Simulation summary

Ti2HfAlN4 [P2/m] by DFT (r2SCAN) → ⟨d⟩ from the Al site to its 6 NNs 2.072 Å
In2Sc3AlN6 [Pm] by DFT (r2SCAN) → ⟨d⟩ from the Al site to its 6 NNs 2.161 Å
AlPdF6 [C2/m] by r2SCAN+rVV10 → ⟨d⟩ from the Al site to its 6 NNs 1.818 Å
NbAlCa2O6 [C2/m] by hybrid DFT (HSE06) → ⟨d⟩ from the Al site to its 6 NNs 1.905 Å